Calculated properties

crystal; space group; system; functional; remark; result
Bi-doped Σ7 (321)[1̄11] symmetric tilt grain boundary in fcc Cu; -; one solute atom per 0.96 nm²; PBEsol; only its sign in r2SCAN was checked against measurements; solute-induced change in the work of separation per solute atom in the Rice-Wang model, lowest-energy site on either fracture surface (negative = embrittling) -1.82 eV
orthorhombic Ni₂Si (dinickel silicide); Pnma; Mn atom occupying a Si lattice site (Mn_Si), rich limits set by the pure elements or spontaneous vacancies, ignoring other compounds; r²SCAN; not checked against measurements; "solution energy of Mn under Ni-rich conditions, relative to bulk Mn -0.49 eV; solution energy of Mn under Si-rich conditions, relative to bulk Mn 1.10 eV"
cubic diamond (carbon); -; Mg–B defect pair (Mg_C–B_C), charge -1; r²SCAN; "such values missed their lab check; one k-point can split like atoms by about 0.3 eV"; "C 1s binding-energy shift from the defect-free crystal in the initial-state approximation (average of 3 atoms 1.8 Å from the defect center) -0.95 eV; C 1s binding-energy shift from the defect-free crystal in the initial-state approximation (average of 3 atoms 2.4 Å from the defect center) -3.94 eV; C 1s binding-energy shift from the defect-free crystal in the initial-state approximation (average of 3 atoms 2.8 Å from the defect center) -1.02 eV; C 1s binding-energy shift from the defect-free crystal in the initial-state approximation (average of 3 atoms 2.9 Å from the defect center) 0.09 eV; C 1s binding-energy shift from the defect-free crystal in the initial-state approximation (average of 3 atoms 3.3 Å from the defect center) -0.15 eV; C 1s binding-energy shift from the defect-free crystal in the initial-state approximation (average of 3 atoms 3.5 Å from the defect center) -1.10 eV"
hydrolytic Si–N scission mediated by aqueous NH₃ in a Si(NH₂)(OH)₂-NHSiH₃ cluster representing silicon nitride; -; 3 further explicit waters, etchant at 1 mol/L, an alternative to the lowest path found, associative path; ωB97M-V/SMD//B3LYP-D4; "this method missed its lab check; ωB97M-V's Si-N barriers are far below those from measured etch rates"; maximum Gibbs energy rise from the reactants or any minimum to a later transition state at 25 °C 52.9 kJ mol⁻¹
c-indium sesquioxide; -; N interstitial defect (Nᵢ), charge +3, no free-carrier scattering; PBEsol (partly with r2SCAN force constants) + T-matrix and Boltzmann transport; "the same calculation in r2SCAN missed its lab check on dopants that give free carriers; the defect's scattering is probably a little low; rough, as it's largely extrapolated to long waves; rough, as an atom is too loosely held to be harmonic"; lattice part of the thermal conductivity at 300 K with 1 × 10²¹ defects per cm³ 4.35 W/(m·K)
amorphous In-Ga-Zn oxide (In:Ga:Zn = 10:1:1); -; "In atom (bonded to 5 O; 2.95 Å from the defect) at interstitial H (charge +1; as a hydroxyl; nearest metals Zn at 2.5 Å, In at 2.8 Å, In at 2.9 Å, In at 2.9 Å and In at 3.0 Å)"; r²SCAN; "not checked against measurements; a learned potential made the glass; without the cell's charged background, about 0.2 eV higher per unit of positive charge; with the core hole its sign may differ"; "initial-state In 1s core-level binding energy shift relative to the In average in the defect-free film -0.14 eV; ΔEB(In 1s, initial state) with respect to the same site in the defect-free cell 0.16 eV"
reaction ZrBr4(g) + 3 Al(CH3)3(g) → ZrAl3(s) + 5/2 C2H6(g) + 4 CH3Br(g); -; -; RPBE//rev-vdW-DF2; this method missed its lab check, putting depositions too far uphill; "ΔEel for the reaction 2.72 eV; ΔG_rxn (200 °C, each gas at 1 bar) 2.48 eV; ΔG_rxn (300 °C, each gas at 1 bar) 2.38 eV; ΔG_rxn (400 °C, each gas at 1 bar) 2.29 eV"
amorphous indium gallium zinc oxide with an atomic ratio of In:Ga:Zn = 2:1:3; -; "O atom (bonded to 1 Ga and 4 Zn; 2.67 Å from the defect) at interstitial H (charge -1; as H on metal; nearest metals Zn at 1.6 Å, Zn at 1.7 Å, Ga at 2.5 Å, Zn at 2.5 Å and Ga at 3.0 Å)"; HSE06 on r2SCAN geometries; "such values missed their lab check; a learned potential made the glass; usually not the lowest form at this charge"; ¹⁷O quadrupole coupling constant (C_Q) -1.11 MHz
Pb/Pt(111) (single adatom); -; -; transition-state theory on r2SCAN+rVV10; "this method missed its lab check on barriers; the program warned about an electronic state"; "single-path hopping rate in the most favorable direction at 25 °C 4.8e+09 s⁻¹; single-path hopping rate in the most favorable direction at 100 °C 1.4e+10 s⁻¹; single-path hopping rate in the most favorable direction at 250 °C 5e+10 s⁻¹"
thermal ALD of Ni2Al3 on Al-terminated Ni2Al3(10-11) from Ni(iPr-dad)2, then AlCl3, then H2; -; doses: 10 Pa for 2 s then 100 Pa for 10 s then 100 Pa for 10 s, with 5 s purges, iPr-dad: 1,4-diisopropyl-1,4-diazabutadiene; a mean-field microkinetic model on RPBE//rev-vdW-DF2 (worse than guessing on published processes); "this model missed its lab check; the precursor already loosens a ligand as it lands; the model has no sink for the precursor's carbon, so any that stays limits growth; no growth of Ni2Al3; that may be false, as this functional puts deposition too far uphill; not yet steady"; "net Al growth per cycle at 300 °C -0.024 atoms/nm²; net Ni growth per cycle at 300 °C -0.015 atoms/nm²"
OH-terminated m-HfO₂(1̄11) (terminal OH: 2.3 nm⁻², bridging OH: 2.3 nm⁻²); -; O atom (bonded to C) of intact adsorbed Co(CO)3(NO), coverage 0.76 per nm²; r2SCAN on r2SCAN+rVV10 geometries; a bond of the surface opens; "net Bader charge of the oxygen atom in the ground state -1.14 e; Bader charge on O in the core-hole state, including the charge of the hole -0.67 e; Bader electrons gained by the adsorbate upon core-hole creation (overestimates the charge transfer) 0.19"
bare rutile SnO2(110); -; ordered monolayer of the thiol C12H10S (R-SH → RS* + H*, R = biphenyl-4-yl, H* on a surface anion), 2.33 molecules per nm², 1 per cell; optB88-vdW on rev-vdW-DF2 geometries; "this kind of calculation missed its lab check; sensitive to the slab's thickness; such changes were mostly too negative"; surface-dipole contribution to the work function change on coating (vacuum-level step, no band bending) -1.60 eV
interstitial O₂ molecule in a-InGaZnO of composition In:Ga:Zn = 5:1:3; -; mean over sites beside voids; HSE06; "a learned potential made the glass; not checked against measurements, and a related check on crystals missed"; "transition level ε(2−/0) measured down from the CBM 0.37 eV; transition level ε(−/0) measured down from the CBM 0.59 eV"
amorphous indium gallium zinc oxide with an atomic ratio of In:Ga:Zn = 1:4:1; -; "Zn atom (bonded to 4 O; 3.08 Å from the defect) at interstitial H (charge +1; as a hydroxyl; nearest metals Ga at 2.3 Å, In at 2.5 Å, In at 2.5 Å, Ga at 2.6 Å and Ga at 2.8 Å)"; r²SCAN; "such values missed their lab check; a learned potential made the glass"; "⁶⁷Zn quadrupole coupling constant (C_Q) 17.5 MHz; ηQ 0.67"
4H-carborundum; P6₃mc; N–Ti defect pair (Nᵢ–Ti_Si), 4H polytype, charge -1, on the Si site with 4 C at 1.88 to 1.89 Å and the C site with 4 Si at 1.88 to 1.90 Å, atom: N with 1 C at 1.38 Å, 1 Si at 1.63 Å and 1 Ti at 1.83 Å, part of the defect; HSE06 ΔSCF on r2SCAN geometries; such values missed their lab check; N 1s XPS chemical shift vs. N on the C site (q = +1) -3.30 eV
β-Si3N4(0001) with 6.0 NH2 and 6.0 NH per nm²; -; "band of the symmetric Si-N stretch of NH bonded to two Si (mixed with the skeletal bend at Si bonded to C, N and two O; antisymmetric Si-O stretch of O bonded to C and Si; the higher in wavenumber of 2 such; one mode per cell) at the reacting site after the step N-H* + Si(nPr)(OMe)3 → N-Si(nPr)(OMe)2* + MeOH, 1.5 nm² cell"; rev-vdW-DF2; the product may have lower forms; ⟨d⟩ of the stretching bonds 1.738 Å